First-principles data

RbSe (P31m), Te substituting for Se (site 2 of 2), 1 in 18 by r²SCAN → lattice parameter a 9.383 Å, lattice parameter c 6.279 Å, mean dopant–nearest-neighbour distance 2.604 Å, ΔV/V (per-atom volumes) 1.250 %
AgCo (P3m1, No. 156) by PBEsol+DMFT → maximum long-time d-shell magnetic moment in the paramagnetic phase 1.157 Bohr magnetons, largest instantaneous d-electron local moment 1.735 Bohr magnetons, mass enhancement factor 3.032
AlB3N4 (R3m, No. 160) by HSE → ΔEf -1.09 eV/atom
Cu8Ge2La4PSb5 (I-42m, No. 121) by GGA-PBEsol → volume per atom 19.6 Å3/atom
Al5N2PSbAs (Cm) by GGA-PBEsol → density of states within about 0.4 eV of the Fermi energy 0.177 states/eV per atom
As2Ga5P3 (Imm2, No. 44) by GGA-PBEsol → directionally averaged hole effective mass (harmonic mean) 0.168 m_0, isotropic shear modulus μ (Hill approximation) 48.98 GPa, VRH-averaged elastic modulus E 121.6 GPa, Poisson's ratio (Hill) 0.241, estimated Vickers hardness (empirical correlation) 7.396 GPa
CuTe2Ti6 (P-62m, No. 189), (10-10) slab, 18.3 Å thick by r²SCAN → mean nearest-neighbor separation 2.640 Å, height difference between the highest and lowest nuclei in the film 16.68 Å, shortest interatomic distance d_min 2.438 Å
Co3In2O8 (C2/m, No. 12) by HSE → total magnetic moment per atom 0.08 Bohr magnetons per atom
AlGaIn2Se6 (C2/c, No. 15), (001) slab, 5.3 Å thick by LDA → VBM depth below vacuum 5.53 eV
CdS3Zn2 (Cc, No. 9) by HSE → calculated Eg 2.84 eV
AsCs2IRb2 (Cm, No. 8) by r²SCAN → crystal density 3.148 g/cm³, mean nearest-neighbor separation 3.565 Å, mean shortest distance from Cs to any other atom 3.561 Å, mean shortest distance from Rb to any other atom 3.497 Å
Hf2O3S3Zr2 (Cm, No. 8) by MACE-MPA-0 (machine-learned potential) → ΔEf -2.28 eV/atom